Q: What does harmonic transition-state theory on rev-vdW-DF2 give for the reaction (CH3)3CNH2* → CH3C(CH2)(CH3)NH2* + H* on Ir(111) precovered with 1.9 (EtCp) per nm² (1.61 nm² cell) (remark: this method missed its lab check on clean surfaces' barriers; may be too fast, as any rise to the separated fragments isn't counted)?
A: The log10 of the forward rate constant in s⁻¹ at 200 °C is 3.8, the log10 of the forward rate constant in s⁻¹ at 300 °C is 5.3 and the log10 of the forward rate constant in s⁻¹ at 400 °C is 6.3.

Q: What does harmonic transition-state theory on rev-vdW-DF2 give for the surface dissociation step SiH2Cl2* + * → SiH2Cl* + Cl* on Co/Si-terminated CoSi2(110) (remark: this method missed its lab check on barriers; it probably has a faster way to split)?
A: The log10 of the forward rate constant in s⁻¹ at 200 °C is 7.6, the log10 of the forward rate constant in s⁻¹ at 300 °C is 8.4, the log10 of the forward rate constant in s⁻¹ at 400 °C is 8.9, the log10 of the reverse reaction rate per site in s⁻¹ at unit coverages and 300 °C is 0.9 and the reactive sticking coefficient at 300 °C (log10) is -4.2.

Q: What does harmonic transition-state theory on optB88-vdW//rev-vdW-DF2 give for adsorbed Al(C2H5)3I → adsorbed Al(C2H5)3 + adsorbed I on θ-CuAl2(101) with Al/Cu termination (remark: the same calculation in rev-vdW-DF2 missed its lab check on barriers; only an estimate, as no saddle converged)?
A: The log10 of the forward rate constant in s⁻¹ at 200 °C is 10.9, the log10 of the forward rate constant in s⁻¹ at 300 °C is 11.2, the log10 of the forward rate constant in s⁻¹ at 400 °C is 11.5 and the log10 of the reverse reaction rate per site in s⁻¹ at unit coverages and 300 °C is 8.4.

Task: estimate the harmonic transition-state theory on r2SCAN+rVV10//rev-vdW-DF2 result for SiIOC(CH3)(CHC(CH3)(O))* → acac* + SiI* over NiSi(010), Ni/Si termination, axes b < a < c (acac: acetylacetonate) (remark: the same calculation in rev-vdW-DF2 missed its lab check on barriers).
Answer: log10 of the forward rate constant in s⁻¹ at 200 °C 12.1, log10 of the forward rate constant in s⁻¹ at 300 °C 12.2, log10 of the forward rate constant in s⁻¹ at 400 °C 12.3 and log10 of the reverse reaction rate per site in s⁻¹ at unit coverages and 300 °C 8.7

Task: estimate the harmonic transition-state theory on RPBE//rev-vdW-DF2 result for the surface dissociation step HN(CH3)2* + * → N(CH3)2* + H* on Al/Ru-terminated RuAl(110).
Answer: log10 of the forward rate constant in s⁻¹ at 200 °C 4.0, log10 of the forward rate constant in s⁻¹ at 300 °C 5.7, log10 of the forward rate constant in s⁻¹ at 400 °C 6.9, log10 of the reverse reaction rate per site in s⁻¹ at unit coverages and 300 °C 6.9 and reactive sticking coefficient at 300 °C (log10) -7.9

Q: What does harmonic transition-state theory on optB88-vdW//rev-vdW-DF2 give for the reaction SiH3CH3* → CH3* + SiH3* on Si-terminated tetragonal MoSi2(112) precovered with 8.1 Cl per nm² (1.24 nm² cell) (remark: the same calculation in rev-vdW-DF2 missed its lab check on clean surfaces' barriers; the surface itself rearranges; the layer has a lower arrangement that the search missed; the layer rearranges into a higher form than its reference, and a lower one may exist; may include a further rebuilding of the surface)?
A: The log10 of the forward rate constant in s⁻¹ at 200 °C is -17.6, the log10 of the forward rate constant in s⁻¹ at 300 °C is -12.6 and the log10 of the forward rate constant in s⁻¹ at 400 °C is -9.1.

Task: estimate the harmonic transition-state theory on optB88-vdW//rev-vdW-DF2 result for the reaction Ru(C6H6)* + O* → Ru* + cyclo[CH(O)CHCHCHCHCH]* on Ru(10-11) (remark: the same calculation in rev-vdW-DF2 missed its lab check on barriers; an adsorbate's ring lies on the surface, and has nearly left its metal; the saddle is only one stage's, and another may be higher; DFT didn't follow the whole path).
Answer: log10 k_fwd (s⁻¹ per site, unit coverages) at 200 °C -10.0, log10 k_fwd (s⁻¹ per site, unit coverages) at 300 °C -5.9 and log10 k_fwd (s⁻¹ per site, unit coverages) at 400 °C -3.0

Task: estimate the harmonic transition-state theory on optB88-vdW//rev-vdW-DF2 result for the reaction Rh(hfac)(CO)2* → Rh(CF3C(O)CC(CF3)O)(CO)2* + H* on Rh(111) precovered with 4.5 C2H5 per nm² (1.57 nm² cell, hfac: hexafluoroacetylacetonate) (remark: the same calculation in rev-vdW-DF2 missed its lab check on clean surfaces' barriers; the barrier may be too high, as the path starts above the reactants' lowest state; may be too fast, as any rise to the separated fragments isn't counted).
Answer: log10 of the forward rate constant in s⁻¹ at 200 °C -4.0, log10 of the forward rate constant in s⁻¹ at 300 °C -1.2, log10 of the forward rate constant in s⁻¹ at 400 °C 0.8 and log10 of the reactive sticking coefficient at 300 °C, neglecting site blocking by the layer -0.1

Task: estimate the harmonic transition-state theory on optB88-vdW//rev-vdW-DF2 result for dissociation of adsorbed AlCl3 into AlCl2* and Cl* on the Al/Rh-terminated (110) surface of RhAl at a Cl precoverage of 5.9 nm⁻² (slab area 1.01 × 10⁻¹⁴ cm² per cell) (remark: the same calculation in rev-vdW-DF2 missed its lab check on clean surfaces' barriers; an adsorbed state may be short-lived; the saddle has no imaginary mode on a rigid slab; the layer rearranges into a higher form than its reference, and a lower one may exist; may be too fast, as any rise to the separated fragments isn't counted).
Answer: log10 of the forward rate constant in s⁻¹ at 200 °C 7.5, log10 of the forward rate constant in s⁻¹ at 300 °C 8.4 and log10 of the forward rate constant in s⁻¹ at 400 °C 9.1

Task: estimate the harmonic transition-state theory on r2SCAN+rVV10//rev-vdW-DF2 result for *MoOF4 → *MoF4 + *O on CH3*-precovered Mo(110), 7.1 CH3* nm⁻² (slab area 1.12 × 10⁻¹⁴ cm² per cell) (remark: the same calculation in rev-vdW-DF2 missed its lab check on clean surfaces' barriers; the layer rearranges into a higher form than its reference, and a lower one may exist; may be too fast, as any rise to the separated fragments isn't counted).
Answer: log10 of the forward rate constant in s⁻¹ at 200 °C 8.4, log10 of the forward rate constant in s⁻¹ at 300 °C 9.1 and log10 of the forward rate constant in s⁻¹ at 400 °C 9.6

Task: estimate the harmonic transition-state theory on RPBE//rev-vdW-DF2 result for SiH3Cl* → SiH3* + Cl* on the Si-terminated TaSi2(10-12) surface with 3.9 N(CH3)2/nm² preadsorbed (slab area 1.53 × 10⁻¹⁴ cm² per cell) (remark: a pose with a barely broken bond is lower; an adsorbed state may be short-lived; the layer rearranges into a higher form than its reference, and a lower one may exist; the reactant is unbound in this method, so this means little).
Answer: log10 of the forward rate constant in s⁻¹ at 200 °C -10.2, log10 of the forward rate constant in s⁻¹ at 300 °C -6.6 and log10 of the forward rate constant in s⁻¹ at 400 °C -4.0

Task: estimate the harmonic transition-state theory on RPBE//rev-vdW-DF2 result for Al(N(CH3)2)* decomposition to Al* and N(CH3)2* on aluminum-terminated Ni2Al3(10-11).
Answer: log10 of the forward rate constant in s⁻¹ at 200 °C 6.5, log10 of the forward rate constant in s⁻¹ at 300 °C 7.7, log10 of the forward rate constant in s⁻¹ at 400 °C 8.6 and log10 of the reverse reaction rate per site in s⁻¹ at unit coverages and 300 °C 2.0